Computed values

Q: What does HSE06 give for CsKHgF6 (space group P3m1) (remark: without LO-TO splitting)?
A: The top zone-centre optical mode is 458 1/cm.

Q: What does optB88-vdW give for chalcopyrite CdSnAs2 (space group I-42d)?
A: The V/N is 29.4 Å³/atom.

Task: estimate the LDA result for monoclinic W2Nb2Si3Ge (space group Pm, No. 6) (remark: doubtful: it includes the strain energy of another functional's geometry).
Answer: enthalpy of formation -0.20 eV per atom

Q: What does HSE06 give for monoclinic ordered Al0.5Sc0.5N (space group C2/m, No. 12) ((100)-plane biaxial strain: -1.5%)?
A: The theoretical band gap E_g is 1.79 eV.